Calculated properties

[HSE06@PBE] GST-124, two-dimensional crystal: CBM depth below vacuum = 3.86 eV
[PBE] Sn₂SSe₃, two-dimensional crystal (remark: doubtful): CBM depth below vacuum = 5.10 eV
[r²SCAN] Bi2SeTe2, sheet: CBM depth below vacuum = 4.42 eV
[r²SCAN] lead monoselenide, two-dimensional crystal, +1% uniaxial strain in its plane, at right angles to a shortest lattice vector, other dimensions held: CBM depth below vacuum = 3.04 eV
[LDA] WSeTe, sheet, on the lattice of TiSeTe: CBM depth below vacuum = 4.59 eV
[PBEsol+D3(BJ)] indium(II) telluride, two-dimensional crystal: CBM depth below vacuum = 3.73 eV
[optB88-vdW] Bi₂InSbTe₆, two-dimensional crystal, +2% biaxial strain in its plane (remark: doubtful): CBM depth below vacuum = 4.75 eV
[PBEsol] Bi₄S₃Te₃, two-dimensional crystal (remark: doubtful): CBM depth below vacuum = 4.38 eV